| Formula | Case | Method | Remark | Electron affinity [eV] |
|---|---|---|---|---|
| W3S4Se2 | sheet | HSE06@PBE | doubtful | 2.98 |
| zirconium ditelluride (ZrTe2) | sheet | rSCAN | - | 5.24 |
| germanium selenide (GeSe) | sheet, biaxially strained in plane by +0.75% | DFT (LDA) | - | 4.57 |
| aluminum iodide (AlI3) | sheet | DFT (PBEsol) | - | 3.77 |
| Ge2PBr | sheet, +2% biaxial strain in its plane | PBE+D2 | - | 4.42 |
| zirconium diselenide (ZrSe2) | sheet | PW91 | - | 5.17 |
| tin monoxide (SnO) | sheet | DFT (LDA) | - | 2.75 |
| SnPt2S2Te3Se | sheet, uniaxial ε = -1.2% along the shortest lattice translation | PBE0@PBE | doubtful | 3.76 |
| Al2SeS | sheet, on the lattice of Ga2SeS | DFT (PBEsol) | doubtful | 4.08 |
| PbFI | sheet, biaxially strained in plane by -1.5% | DFT (r2SCAN) | - | 4.04 |
| lead(II) oxide (PbO) | sheet | DFT (LDA) | - | 2.46 |
| aluminum monoselenide (AlSe) | sheet, uniaxial ε = +1.5% along the shortest lattice translation | PBEsol+D3(BJ) | - | 3.57 |
| BiSbSe3 | sheet, biaxially strained in plane by +2.4% | hybrid DFT (HSE06) | doubtful | 5.37 |
| ZrSnS2Se2 | sheet | LAK | doubtful | 6.17 |
| BiSb3Se6 | sheet | PW91 | - | 4.93 |
| ordered ReSe1.5S0.5 | sheet, biaxially strained in plane by -0.75% | DFT (PBEsol) | doubtful | 3.89 |